Within r2SCAN + T-matrix, Au on Ge's site in diamond-cubic Ge in Fd-3m (charge -1) (remark: not checked against measurements; rough, as its electronic state depends on the k-points; sensitive to a small gap between the defect's levels) is found to have a ν_res, lowest resonant scattering frequency of phonons, sharp or broad, from phase shifts of 1.3 THz.
Within DFT (r2SCAN), a Zn atom (bonded to 4 O; 2.28 Å from the defect) at an O vacancy with one H 2.7 Å away (charge -1; as H on metal; the missing O was bonded to 3 In and 1 Zn; the metals nearest to the vacant site are In at 1.5 Å, In at 2.1 Å, Zn at 2.2 Å, In at 2.4 Å and In at 3.7 Å) in amorphous In-Zn oxide (In:Zn = 2:1) (remark: not checked against measurements; a learned potential made the glass; it may ionize in a larger cell; metals trap two of the electrons, and in HSE06 such forms are almost never as stable as charge +1; without the cell's charged background, about 0.2 eV higher per unit of positive charge; with the core hole its sign may differ) is found to have an initial-state Zn 1s binding energy relative to the average for zinc in the defect-free film of -0.07 eV and an initial-state Zn 1s core-level binding energy shift relative to the same atom in the defect-free structure of -0.15 eV.
Within LAK on r2SCAN geometries, an O atom (bonded to 2 Ga and 1 Zn; 3.18 Å from the defect) at an O vacancy holding one H (charge -1; as H on metal; the missing O was bonded to 2 Ga and 1 Zn; nearest metals Zn at 1.7 Å, Ga at 1.7 Å, Ga at 2.1 Å, Zn at 3.4 Å and Ga at 3.5 Å) in amorphous Ga-Zn-O with Ga:Zn = 1:1 (remark: such values missed their lab check; a learned potential made the glass; metals trap two of the electrons) is found to have an electric quadrupole coupling constant C_Q of the O-17 nucleus of 3.04 MHz.
An O atom (bonded to 3 Ga; 3.62 Å from the defect) at interstitial H (charge -1; as a hydroxyl; nearest metals Ga at 2.4 Å, Ga at 2.7 Å, In at 2.7 Å, Ga at 2.8 Å and In at 3.2 Å) in amorphous In-Ga oxide (In:Ga = 1:5) was studied in DFT (r2SCAN) (remark: such values missed their lab check; a learned potential made the glass; it may ionize in a larger cell; metals trap two of the electrons, and in HSE06 such forms are almost never as stable as charge +1), where its electric quadrupole coupling constant C_Q of the O-17 nucleus equals 5.26 MHz and its EFG asymmetry parameter η equals 0.26.
Ta on Ag's site at the 1/2⟨110⟩ edge dislocation in Ag in Fm-3m (Burgers vector 1/2⟨110⟩, line along ⟨112⟩, glide plane (111), one defect per 9.9 Å of line) was studied in RPBE on PBEsol geometries (remark: the same calculation in r2SCAN missed its lab check; only the best place tried, as it's hardly bound or is repelled), where its defect–dislocation binding energy, positive for attraction equals -0.01 eV.
Within RPBE//rev-vdW-DF2, the reaction Rh(acac)(cod)* → Rh(CH3C(O)CHC(CH2)O)(cod)* + H* on Rh(111) precovered with 15.9 Zn per nm² (1.57 nm² cell, acac: acetylacetonate, cod: 1,5-cyclooctadiene) (remark: the reactant is unbound in this method, so this means little) is found to have an activation energy from the adsorbed reactant of 2.43 eV.
The reaction S-H* + AlMe3 → S-AlMe2* + CH4 (first ligand exchange) on zinc-blende ZnS(110) at full H2S coverage (one per top Zn), one third dissociatively adsorbed as SH and H (lateral cell area of 1.22 nm²) was studied in r2SCAN+rVV10 (remark: the reference surface relaxed to a lower form), where its Bader charge of the reacting H atom at the transition state equals 0.26 e, its Bader charge of the reacting Al atom at the transition state equals 2.38 e and its Bader charge of the reacting C atom at the transition state equals -0.66 e.
Within rev-vdW-DF2, solid Re(C6H5O)(CO)3 (C6H5O has SMILES [O-]C=C1C=CC=C1) (molecular crystal, space group P21/c, Z = 4 in the primitive cell) (remark: this method missed its lab check on differences between like compounds; melting and decomposition are ignored; this method overstates metal-organics' vapor pressures, on average over tenfold; this functional's sublimation energies depend on the pseudopotentials) is found to have a log10 VP (Pa, 25 °C) of -1.2, a log10 VP (Pa, 50 °C) of 0.1, a log10 VP (Pa, 100 °C) of 2.3, a log10 VP (Pa, 150 °C) of 4.0 and a sublimation temperature T_sub at a vapour pressure of 1 mmHg of 368 K.
Within PBEsol on HSE06 geometries, F on O's site next to interstitial H in theta-Al2O3 in C2/m (charge -1, spin 1/2, on the O site with 3 Al at a mean 1.83 Å, about C1 symmetry, nucleus: Al with 3 O at 1.76 to 1.80 Å and 1 F at 1.93 Å, with the most spin) (remark: this charge is never the stable one) is found to have an e²qQ/h of ²⁷Al of 10.8 MHz and a local spin population from Voronoi analysis of 0.281 electrons.
The band of the Mo-O stretch of O bonded to Ga and Mo (mixed with the Ga-O stretch of O bonded to Ga and Mo; bend of OH bonded to two Zn; one mode per cell) at the reacting site before the step O-H* + O-MoO2Cl* → (O)2MoO2* + HCl (earlier: MoO2Cl2 binds at O-H and loses Cl as HCl) on amorphous InGaZnO4 with 6.9 OH/nm² (A_cell = 1.2 nm²) was studied in r2SCAN+rVV10 (remark: not checked against measurements; one small patch, and a learned potential made the glass), where its IR intensity per cell from the dynamic dipole normal to the surface equals 8.3 km/mol.
Within RPBE//rev-vdW-DF2, SiH2CH3 adsorbed on (111)-oriented, Ni/Si-terminated NiSi after predeposition of 7.8 Ni atoms per nm² (lateral cell area: 1.16 nm²) (remark: the same calculation in rev-vdW-DF2 missed its lab check on clean surfaces; a bond is so stretched that an adsorbate may be little more than its pieces; an adsorbed state may be short-lived) is found to have a formation energy relative to CH4(g), SiH4(g) and H2(g) of -0.75 eV and a coverage-induced change in adsorption energy from the clean surface (positive if weaker) of -0.60 eV.
Within rev-vdW-DF2, substitutional Pd at the Co site 0.7 Å below the Si-terminated CoSi2(111) surface is found to have a perpendicular height of palladium measured from the outermost atoms of the clean surface of -0.41 Å, a Pd displacement from the ideal lattice site of 0.28 Å, a closest palladium–silicon contact distance of 2.44 Å, a Bader charge on Pd of -1.06 e and a maximum relaxation distance of any host atom of 0.24 Å.
Within r2SCAN ΔSCF, the Sc–O complex (Sc_Si–O_i) in 4H-silicon carbide (4H polytype, charge -3, on the Si site with 4 C at 1.88 to 1.89 Å, atom: Sc with 1 O at 1.98 Å and 4 C at 2.15 to 2.23 Å, part of the defect) (remark: such values missed their lab check, which had only other elements) is found to have a Sc 2p core-level shift with respect to Sc_Si in the -1 charge state of -0.90 eV, a Sc 2p initial-state CLS vs. Sc_Si (q = -1) of -0.89 eV and a final-state contribution to the Sc 2p core-level shift relative to Sc on the Si site in charge state -1 of -0.01 eV.
the aqueous-phase ligand exchange between [WO2(C2HO4)(C2H2O4)(OH)(H2O)] and C2H2O4 yielding [WO2(C2HO4)2(C2H2O4)(H2O)] + H2O (ligand, in any protonation state: oxalate) was studied in ωB97M-V/SMD//B3LYP-D4 with no outer waters (remark: not checked against measurements, and ωB97M-V/SMD's mean absolute error on binding constants is 9.3 log units), where its log_10 K (25 °C) equals -3.7 and its standard-state reaction Gibbs free energy (25 °C) equals 20.9 kJ mol⁻¹.
Sn_i in amorphous W2N (relaxed from the largest voids, site-averaged) was studied in DFT (r2SCAN) (remark: this method missed its lab check; a learned potential made the glass; an estimate, as the glass settled further at some sites; a lower path may be missing; the glass settled further at some sites; single hops understate the barrier to diffusion), where its E_sol at the saddle point of the easiest hop, referenced to bulk Sn equals 4.19 eV.
Within r2SCAN ΔSCF on r2SCAN+rVV10 geometries, a surface O atom (bonded to H and Hf, and to Ta of the adsorbate; donating an H bond to O; 1.5 Å below the adsorbate-free surface's top heavy atom) beside intact adsorbed TaF5 on amorphous HfO2 with 6.7 OH groups/nm² (at a coverage of 0.84/nm²) (remark: its lab check passed, but had no case like this; one small patch, and a learned potential made the glass) is found to have a binding energy E_b of the oxygen 1s level with respect to the vacuum level of the surface without adsorbates (calibrated to one measured line) of 536.26 eV, an O 1s relative binding energy (substrate line set to zero) of 1.91 eV, an initial-state contribution to the substrate-referenced oxygen 1s binding-energy shift of 1.08 eV and a ΔBE_final(O 1s) vs. substrate peak of 0.83 eV.
The reaction N-H* + SnMe4 → N-SnMe3* + CH4 (first ligand exchange) on (0001) face of β-Si3N4 bearing 6.0 NH2 and 6.0 NH per 100 Å² (lateral cell size 1.50 nm²) was studied in HSE06-D3(BJ)//r2SCAN+rVV10 (remark: not checked against measurements), where its energy change on reactant adsorption (adsorbed minus separated) equals -0.56 eV, its E_rxn (non-interacting reactants to non-interacting products) equals -0.75 eV, its pre-desorption reaction energy E_rxn (vs. separated reactants) equals -0.93 eV and its energy of desorption of the volatile reaction product equals 0.18 eV.
Within PW6B95-D3(BJ)//ωB97X-D3(BJ), the protolytic elimination of HCl from SiH2ClF + HF to form SiH2F2 in the gas phase (remark: the same calculation in ωB97M-V missed its lab check on activation energies) is found to have an activation enthalpy at 298 K relative to the separated reactants on the singlet surface of 87.9 kJ mol⁻¹.
A Re dopant on an In site (Re_In) in bixbyite indium(III) oxide in Ia-3 (In site surrounded by 6 O atoms averaging 2.18 Å away, m_tot(q = +2) = 2 μB, m_tot(q = +1) = 3 μB, q = +2 not in its ground-state configuration) was studied in DFT (r2SCAN) (remark: from an extrapolated curve; such barriers missed their lab check, and real ones can be far lower), where its ΔE_b for electron capture, q = +2 (classical, from potential energy curves along the configuration coordinate) equals 0.04 eV and its Marcus-theory energy barrier to electron capture, initial charge +2 equals 0.04 eV.
Within r2SCAN ΔSCF on r2SCAN+rVV10 geometries, a surface Co atom (bonded to 9 Co, and to O of the adsorbate; 0.1 Å above the adsorbate-free surface's top heavy atom; one of 3 alike) beside intact adsorbed OH on clean Co(0001) surface (at a coverage of 1.19/nm²) (remark: its calibration, in a metal, may not carry over; about the mean of a spin-split line) is found to have a BE(Co 2p3/2) relative to the Fermi edge with single-line experimental calibration of 778.32 eV.
Within rev-vdW-DF2, the surface step Ni(CH2CHCH2)2* → Ni(CH2CHCH2)(CH2CHCH)* + H* on the Ni termination of δ-Ni2Si(100) (cell axes b < a < c) covered beforehand with 2.9 N(CH3)2 per nm² (lateral cell area: 1.05 nm²) (remark: the layer rearranges into a higher form than its reference, and a lower one may exist) is found to have a carbon-hydrogen distance in the activated complex (bond being broken) of 1.93 Å, a modulus of the imaginary harmonic frequency of the transition structure on a rigid slab of 494 1/cm, a transition-state net Bader charge of the adsorbate of -0.56 e and a zero-point energy correction to the forward activation energy of -0.15 eV.
Within RPBE//r2SCAN+rVV10, the etch step (*Ge)2(*SiH)Ge• + IF5(g) → (*Ge)2(*SiH)GeF + IF4(g) (the dangling bond taking F from IF5) on Si0.5Ge0.5(100)-2×1 with one H saturating the dangling bond of each dimer atom (1.22 nm² slab model) (remark: not checked against measurements; one random arrangement of the alloy; other bonds change too) is found to have an E_rxn (non-interacting products minus non-interacting reactants) of -1.07 eV, an energy change on forming the adsorbed products from the separated reactants of -2.13 eV and an E_des of the gaseous product of 1.06 eV.
An Ag dopant on a Ga site (Ag_Ga) in zinc-blende gallium(III) arsenide in F-43m (charge -2, atom: Ga with 4 As at 2.40 to 2.47 Å, 4.0 Å from the defect) was studied in PBEsol ΔSCF on r2SCAN geometries (remark: such values missed their lab check, which had only other elements; one k-point can split like atoms by about 0.3 eV), where its ΔBE(Ga 2p) vs. defect-free bulk equals -0.53 eV.
Ge_i in amorphous Si2N2O (+1 charge state, Fermi level at the middle of the gap, averaged over supercells using the most stable site in each) was studied in HSE06 on r2SCAN geometries (remark: not checked against measurements; a learned potential made the glass; the guest binds to a flaw of the glass in some cells), where its solution energy (atomic Ge reference) equals -1.13 eV.
a bilayer of ZrSSe (S-Zr-Se from the bottom) on ZrSSe (Se-Zr-S from the bottom) in AcB AcB stacking (stacking sequence read from the bottom up, capital letters denote anions) was studied in rev-vdW-DF2 (remark: not checked against measurements), where its energy of the valence band top measured from the vacuum level above equals -5.991 eV and its E_C − E_vac,top equals -5.434 eV.
Within DFT (PBEsol), the [-111]-oriented step edge on the (211) face of W (tungsten) in Im-3m (non-reconstructed (523) vicinal slab, 1 ML step height, 11.2 Å terrace width) is found to have a drop in ledge energy per repeat length on geometry optimization of -81 meV, a number of extra broken bonds per step period relative to the terraces (3.28 Å cutoff) of 0.00, a periodicity L along the step direction of 2.73 Å and a step height of 1.29 Å.
Pca2₁ Hf0.5Zr0.5O2 with 3.12% Ba on cation sites, compensated by vacancies on 1.56% of O sites (film constrained in plane to the (001) net of the polar phase, biaxially strained by +3%, own lowest-energy orientation, alloy modeled by one Zr16Hf15BaO63 SQS) was studied in DFT (PBEsol) (remark: not checked against measurements), where its min(a_pc, b_pc, c_pc) equals 4.954 Å, its intermediate pseudocubic lattice constant equals 5.188 Å and its longest pseudocubic lattice parameter equals 5.420 Å.
The reaction 1/2 F2(g) → F(surface) on F adsorbed on clean Au(111), coverage 4.6 nm⁻² (A = 0.87 nm² per surface cell) was studied in rev-vdW-DF2//r2SCAN+rVV10 (remark: r2SCAN+rVV10 missed its lab check), where its average ΔE of reaction over the coverage range from zero to the present coverage equals -1.67 eV and its average ΔE of reaction over the coverage range from 3.4 per nm² to the present coverage equals -1.61 eV.
strontium and silicon co-doped AlN, hexagonal BN-like polymorph with planarity enforced, 8.33% and 8.33% of cation sites respectively (zero stress, one Al40Sr4Si4N48 special quasirandom structure (SQS)) was studied in r2SCAN+rVV10, where its mean Bader charge on Al atoms equals 2.51 e, its mean Bader charge on Sr atoms equals 1.36 e, its mean Bader charge on Si atoms equals 3.12 e and its mean Bader charge on N atoms equals -2.46 e.
NH3 adsorbed on Ir(111) precovered with 9.7 O per nm² (1.03 nm² cell) was studied in rev-vdW-DF2 (remark: the layer rearranges into a higher form than its reference, and a lower one may exist; the search may have missed a lower arrangement of the layer), where its shortest N–Ir bond length between adsorbate and surface equals 2.15 Å and its intramolecular N–H bond length of the adsorbed species equals 1.03 Å.
Within hybrid DFT (HSE06), Hf on Si's site next to interstitial H in α-quartz SiO2 in P3221 (in its lowest form at each charge) (remark: not checked against measurements) is found to have a (+1/-1) transition level above the valence band of 4.84 eV, a pressure coefficient of ε(+1/-1) − E_V of 30 meV/GPa and a pressure coefficient of E_C − ε(+1/-1) of 75 meV/GPa.
Within DFT (r2SCAN), ZrO2 in the tetragonal P42/nmc structure with Ho replacing 12.5% of the cations, charge-balanced by vacancies on 3.12% of the O sites (zero stress, one Zr28Ho4O62 special quasirandom structure (SQS)) (remark: not checked against measurements; 4f levels left out) is found to have a calculated VBM–CBM gap (counting any defect levels) of 4.42 eV.